Calculated properties

According to r2SCAN+rVV10, 4H-SiC(0001) with a full H monolayer on the surface Si atoms, after 12.2 nm⁻² of the H have been replaced by Br (0.98 nm² slab cell) (remark: a rebuilt layer, which a real surface needn't reach; on the hexagonally stacked one of this polytype's two terraces) has a pre-modification mean Bader charge of surface Si that becomes bonded to 1 added Br of 2.87 e, an average Bader charge on surface Si atoms with 1 added Br, after surface modification of 2.86 e, a mean interatomic distance, prior to modification, along the Si–C back bonds that stay intact, for surface Si binding 1 added Br of 1.879 Å and a mean d(Si–C) of intact back bonds, post-modification, surface Si with 1 added Br of 1.881 Å.
At the HSE06-D3(BJ)//r2SCAN+rVV10 level, the reaction O-Ni(C5H5)* + HCOOH → O-Ni(O2CH)* + CpH (co-reactant's ligand exchange; following O-H* + NiCp2 → O-Ni(C5H5)* + CpH; the grafted Ni is bonded to one O of the surface) on SiO$_2$(101) surface (α-cristobalite) bearing 4.9 OH/nm² as single silanols (in-plane supercell area 1.63 nm²) (remark: r2SCAN+rVV10 missed its lab check on barriers; a barrierless path may exist; a higher saddle may lie on the way; a spin crossing wasn't calculated) shows an energy barrier measured from the adsorbed state of 1.29 eV, a transition-state energy relative to the separated reactants of 0.46 eV and an E$_b$,rev referenced to the adsorbed products of 0.58 eV.
At the HSE06 ΔSCF on r2SCAN+rVV10 geometries level, a C atom (in C4F6; bonded to F and 2 C; one of 2 alike) of reacted hexafluorobutadiene (rearranged) on clean anatase TiO$_2$(101) surface (adsorbate coverage of 0.86 per nm²) (remark: not checked against measurements; other products may be lower) shows a C 1s core-level shift (CLS) vs. C bonded to 2 C and F in gas-phase C$_4$F$_6$ of 0.05 eV.
At the LAK on r2SCAN+rVV10 geometries level, fluorine-doped 2H-WS$_2$ (P63/mmc) at a doping level of 7.7×10²⁰ atoms/cm³ (2.08% S-site substitution) (bulk layered crystal, periodic neutral dopants, undoped r2SCAN+rVV10 lattice, site symmetry m, no SOC) (remark: not checked against measurements; another form is close in energy, and other methods may prefer it) shows a majority-spin energy shift due to doping of the lowest-lying state of the split conduction band bottom of -0.075 eV, a spectral weight (lowest level of the split CB edge, majority spin) of 26 %, a shift ΔE of the second-lowest CBM-derived majority-spin level upon doping of 0.007 eV, a majority-spin spectral weight of the second-lowest split conduction-band-edge level of 54 %, a majority-spin shift of the third-lowest conduction-band-edge sublevel upon doping of 0.161 eV and a share of spectral weight in the third-lowest sublevel of the split CBM, majority spin of 14 %.
At the RPBE level, Th diffusion along the Σ11 (113)[1-10] symmetric tilt grain boundary in fcc Ir (remark: the same calculation in r2SCAN missed its lab check) shows a migration energy of the Th–vacancy pair on Ir sites along [1-10] of 4.02 eV and a migration energy of the Th–vacancy pair on Ir sites along [33-2] of 4.43 eV.
According to ωB97X-D3(BJ), the reactant complex of the gas-phase protolysis Ti(N(CH3)2)2Cl2 + CH3OH → Ti(N(CH3)2)(CH3O)Cl2 + HN(CH3)2 (total electron spin 0) has a H-N bond distance (bond that forms during the reaction) of 3.63 Å and a H-N MBO (bond formed on reaction) of 0.00.
According to HISS, the oxygen vacancy with 2 adjacent Hf replaced by 2 La near the interface between amorphous HfO$_2$ and amorphous InGaZnO$_4$ (5.7 Å deep in a-HfO$_2$, measured from interface 1) (remark: one site in one model; involves a charge at which the stack's own anions bond to each other; the same calculation in HSE06 missed its lab check) has a trap energy E$_T$ − E$_V$ for the +2/0 transition, with respect to the a-InGaZnO$_4$ valence band of 2.42 eV.
According to PBEsol on HSE06 geometries, Y$_{Zr}$-V$_{O}$ in monoclinic zirconium(IV) oxide (charge 0, spin 1/2, on the O site with 3 Zr at a mean 2.09 Å, about C1 symmetry, nucleus: O with 2 Zr at 2.03 to 2.07 Å and 1 Y at 2.24 Å, 3.67 Å from the atom with the most spin) has a ¹⁷O hyperfine coupling (A$_{xx}$ + A$_{yy}$ + A$_{zz}$)/3 of -5.84 MHz, an anisotropic part b of the ¹⁷O hyperfine interaction (A∥ = a$_{iso}$ + 2b) of -1.52 MHz, an eQV_zz/h at the ¹⁷O nucleus of 1.17 MHz and a spin-up minus spin-down electron count in the atom's Voronoi cell of 0.027 electrons.
According to optB88-vdW//rev-vdW-DF2, the dissociation of adsorbed Al(CH$_3$)$_2$Cl into adsorbed Al(CH$_3$)$_2$ and Cl on the F-covered, Al-terminated RuAl(100) surface (13.0 F nm⁻²) (slab cell with a surface area of 1.07 nm²) (remark: the same calculation in rev-vdW-DF2 missed its lab check on clean surfaces' barriers; the layer rearranges into a higher form than its reference, and a lower one may exist; it binds differently on the clean surface) has a change in apparent activation energy relative to the clean surface, both measured from the gas phase of 0.05 eV.
At the DFT (r2SCAN) level, a Zn atom (bonded to 3 O; 3.89 Å from the defect) at interstitial H (charge +1; as a hydroxyl; nearest metals Zn at 2.3 Å, Zn at 2.5 Å, In at 2.6 Å, In at 2.9 Å and Zn at 2.9 Å) in amorphous ternary oxide containing indium and zinc in a mole ratio of 1 to 3 (remark: not checked against measurements; a learned potential made the glass; includes a lasting rearrangement of the glass; without the cell's charged background, about 0.2 eV higher per unit of positive charge; with the core hole its sign may differ) shows an initial-state Zn 1s core-level shift (CLS) from the mean Zn binding energy in the defect-free film of 0.92 eV and a defect-induced initial-state shift in the Zn 1s binding energy of the same atom of 0.10 eV.
At the HSE06 (partly with r2SCAN force constants) + T-matrix and Boltzmann transport level, the Au$_{i}$ defect in β-trisilicon tetranitride (q = +1, defect density 1×10²⁰ cm⁻³, without phonon-carrier scattering) (remark: the same calculation in r2SCAN missed its lab check on dopants that give free carriers; the defect's scattering is probably a little low; this method makes the pure crystal's conductivity far too high) shows a mean defect-induced phonon scattering rate at 2 THz of 15 ns⁻¹, a mean defect-induced phonon scattering rate at 3 THz of 410 ns⁻¹, a mean defect-induced phonon scattering rate at 4 THz of 37 ns⁻¹, a mean defect-induced phonon scattering rate at 6 THz of 36 ns⁻¹, a mean defect-induced phonon scattering rate at 8 THz of 23 ns⁻¹ and a mean defect-induced phonon scattering rate at 12 THz of 31 ns⁻¹.
At the r2SCAN+rVV10 level, the reaction Hf-O + H2 → Hf-H + H-O of one molecule with one Hf-O bond in a-Hf$_2$Si$_2$O$_5$N$_2$ (product state at one 2.21 Å bond chosen for a low-energy transition state, attacked Hf bonded to 6 O, leaving O bonded to 3 Hf at 99° and 137° to that bond) (remark: a learned potential made the glass; other bonds change too; the attacked bond doesn't fully break) shows an interatomic distance from the attacked Hf center to the leaving-group O of 2.38 Å, a Hf–H distance (attacked atom to the molecule's attacking atom) of 2.08 Å, a distance of the transferred hydrogen from the incoming molecule's attacking hydrogen of 3.55 Å and a distance of the transferred hydrogen atom from the leaving oxygen atom of 0.97 Å.